| formula | space group | case | functional | remark | result |
|---|---|---|---|---|---|
| molybdenum mononitride | P63/mmc | at 8 GPa | DFT (PBE) | - | density of electronic states g(E) within roughly 0.2 eV on either side of the Fermi level 0.380 states/eV per atom |
| C3Ge2 | R3m | -3% (0001) biaxial strain, out-of-plane dimension fixed | r2SCAN meta-GGA | doubtful | density of electronic states g(E) within roughly 0.2 eV on either side of the Fermi level 0.141 states/eV per atom |
| AuCrS2 | P-3m1 | - | DFT (PBE) | doubtful | density of electronic states g(E) within roughly 0.2 eV on either side of the Fermi level 0.125 states/eV per atom; degree of spin polarisation around EF 65.83 % |
| PtNi3Al4 | P4/mmm | - | rVV10 | - | density of electronic states g(E) within roughly 0.2 eV on either side of the Fermi level 0.425 states/eV per atom |